DFT results

| compound | system | theory | remark | result |
|---|---|---|---|---|
| clean (100) surface of TiN | reaction Mo(MeCp)(CO)2(NO) → O* + C8H7MoNO2* (Mo(MeCp)(CO)2(NO) = dicarbonyl(methylcyclopentadienyl)(nitrosyl)molybdenum) at a full inhibitor layer of acetylacetone (enol) (bound by Hacac → C5H7O2* + ½ H2; 3.4 per nm²), cell footprint 1.78 nm², gas pressure set to 10 Pa | transition-state theory on rev-vdW-DF2//r²SCAN+rVV10 | not checked against measurements; a product has no bond to the surface, and might desorb; its electronic state is in doubt; with estimated vibrations | log10 of the reverse rate constant in s⁻¹ (250 °C) -10.7 |
| bare a-HfO$_2$ | reaction Hf(NMe2)4 → Hf(NMe2)3* + NMe2* (Hf(NMe2)4 = tetrakis(dimethylamido)hafnium), cell footprint 1.19 nm², gas pressure set to 10 Pa | transition-state theory on ωB97M-V//r²SCAN+rVV10 | r2SCAN+rVV10 missed its lab check on sticking probabilities; one patch of a glass that a learned potential made; other bonds change too | log10 of the reverse rate constant in s⁻¹ (250 °C) 2.1; log10 of the reaction probability per collision (250 °C) 0.0 |
| a-Si$_3$N$_4$ with 4.3 NH$_2$/nm² and 4.3 NH/nm² | reaction N-H* + MoCl5 → N-MoCl4* + HCl at a full inhibitor layer of butylamine (bound by BuNH2 → C4H11N*; 1.7 per nm²), cell footprint 1.16 nm², gas pressure set to 10 Pa | transition-state theory on HSE06-D3(BJ)//r²SCAN+rVV10 | not checked against measurements; an unconfirmed saddle; its edge-sharing tetrahedra may be unusually reactive; one patch of a glass that a learned potential made; the slab has a lower form; with estimated vibrations | log10 of the reverse rate constant in s⁻¹ (400 °C) 11.0; log10 of the reaction probability per collision (400 °C) 0.0 |
| OH-terminated amorphous Al$_2$O$_3$ (7.2 OH nm⁻²) | reaction O-H* + Hf(NMe2)4 → O-Hf(NMe2)3* + HNMe2 (Hf(NMe2)4 = tetrakis(dimethylamido)hafnium) at a full inhibitor layer of acetic acid (bound by AcOH + OH* → C2H3O2* + H2O; 5.4 per nm²), cell footprint 1.11 nm², gas pressure set to 10 Pa | transition-state theory on r²SCAN+rVV10 | not checked against measurements; a surface atom is drawn up, over an unknown barrier; one patch of a glass that a learned potential made; the reference layer relaxed to a lower form; the slab has a lower form; with estimated vibrations | log10 of the reverse rate constant in s⁻¹ (250 °C) 6.6 |
| clean (110) facet of W | reaction LaCp3 → C15H14La* + H* (by C-H scission; LaCp3 = tris(cyclopentadienyl)lanthanum), cell footprint 1.13 nm², gas pressure set to 10 Pa | transition-state theory on r²SCAN+rVV10 | this method missed its lab check on sticking probabilities; crowded by its periodic images | log10 of the reverse rate constant in s⁻¹ (250 °C) 1.0; log10 of the reaction probability per collision (250 °C) 0.0 |
| bare C54-TiSi2(001) | reaction Ru(tmm)(CO)3 → Ru(tmm)(CO)2* + CO* (Ru(tmm)(CO)3 = tricarbonyl(trimethylenemethane)ruthenium) at a full inhibitor layer of (dimethylamino)trimethylsilane (bound by SiMe3(NMe2) → SiC3H9* + C2H6N*; 1.3 per nm²), 1.57 nm² cell, gas at 10 Pa | transition-state theory on rev-vdW-DF2//r²SCAN+rVV10 | not checked against measurements; from a constrained structure, not a true saddle; the inhibitors move aside, over an unknown barrier; the slab has a lower form; with estimated vibrations | log10 of the reverse rate constant in s⁻¹ (250 °C) 11.2; log10 of the forward rate per site in s⁻¹, ignoring the reverse reaction (250 °C) 4.1 |
| SiOCH, modeled as methylated amorphous SiO$_2$ with 2.8 Si-CH$_3$ and 1.4 OH per nm² | reaction O-H* + Ru(PhEt)(Et-chd) → O-Ru(PhEt)(Et-chd·H)* (Ru(PhEt)(Et-chd) = (1-ethyl-1,4-cyclohexadiene)(ethylbenzene)ruthenium) at a full inhibitor layer of (dimethylamino)trimethylsilane (bound by SiMe3(NMe2) + H* → SiC3H9* + C2H7N; 0.7 per nm²), cell footprint 1.45 nm², gas pressure set to 10 Pa | transition-state theory on ωB97M-V//r²SCAN+rVV10 | not checked against measurements; a spectator ligand has slipped on or left its metal; one patch of a glass that a learned potential made; the slab may have a lower form; with estimated vibrations | log10 of the reverse rate constant in s⁻¹ (250 °C) -2.7 |
| clean (0001) facet of Ru | reaction RuCp2 → C10H9Ru* + H* (by C-H scission; RuCp2 = bis(cyclopentadienyl)ruthenium), cell footprint 1.01 nm², gas pressure set to 10 Pa | transition-state theory on r²SCAN+rVV10 | this method missed its lab check on sticking probabilities; a higher saddle may lie on the way | log10 of the reverse rate constant in s⁻¹ (250 °C) 7.5; log10 of the reaction probability per collision (250 °C) 0.0 |
| OH-terminated a-MoO$_3$ (4.1 OH/nm²) as a model for molybdenum native oxide | reaction [C2H5O]* + Hf(NMe2)4 → NMe2* + [C2H5O]Hf(NMe2)3 (Hf(NMe2)4 = tetrakis(dimethylamido)hafnium) at a full inhibitor layer of ethanol (bound by EtOH + OH* → C2H5O* + H2O; 3.4 per nm²), cell footprint 1.46 nm², gas pressure set to 10 Pa | transition-state theory on optB88-vdW//r²SCAN+rVV10 | not checked against measurements; from a constrained structure, not a true saddle; one patch of a glass that a learned potential made; with estimated vibrations | log10 of the reverse rate constant in s⁻¹ (250 °C) 7.9; log10 of the reaction probability per collision (250 °C) 0.0 |
| clean (110) facet of Mo | reaction Mo(CO)6 → Mo(CO)5* + CO* at a full inhibitor layer of trimethylamine (bound by NMe3 → C3H8N* + ½ H2; 3.3 per nm²), less one molecule per cell,, cell footprint 1.54 nm², gas pressure set to 10 Pa | transition-state theory on optB88-vdW//r²SCAN+rVV10 | not checked against measurements; from a constrained structure, not a true saddle; the inhibitors move aside, over an unknown barrier; with estimated vibrations | log10 of the reverse rate constant in s⁻¹ (250 °C) 9.0; log10 of the reaction probability per collision (250 °C) 0.0 |
| clean (111) facet of Cu | reaction HfCp(NMe2)3 → C11H22HfN3* + H* (by C-H scission; HfCp(NMe2)3 = (cyclopentadienyl)tris(dimethylamido)hafnium) at a full inhibitor layer of butyl(dimethylamino)dimethylsilane (bound by SiMe2(nBu)(NMe2) → SiC8H20N* + ½ H2; 1.3 per nm²), cell footprint 1.48 nm², gas pressure set to 10 Pa | transition-state theory on rev-vdW-DF2//r²SCAN+rVV10 | not checked against measurements; a product has no bond to the surface, and might desorb; with estimated vibrations | log10 of the reverse rate constant in s⁻¹ (250 °C) 12.6 |
| clean (0001) facet of Co | reaction Hf(NMe2)4 → C8H23HfN4* + H* (by C-H scission; Hf(NMe2)4 = tetrakis(dimethylamido)hafnium) at a full inhibitor layer of acetic acid (bound by AcOH → C2H3O2* + ½ H2; 6.8 per nm²), less one molecule per cell,, cell footprint 1.47 nm², gas pressure set to 10 Pa | transition-state theory on rev-vdW-DF2//r²SCAN+rVV10 | not checked against measurements; a product has no bond to the surface, and might desorb; an unconfirmed saddle; with estimated vibrations | log10 of the reverse rate constant in s⁻¹ (250 °C) 7.1 |